Calculated properties

Compound	Space group	Method	Result
KMnBr3	Pnma	r2SCAN+U+rVV10	mean Bader charge on potassium atoms 0.85 e; mean Bader charge on manganese atoms 1.36 e; mean Bader charge on bromine atoms -0.74 e
SeI$_{2}$	Fd$\bar{3}$m	r2SCAN+rVV10	mean Bader charge on selenium atoms -0.14 e; mean Bader charge on iodine atoms 0.07 e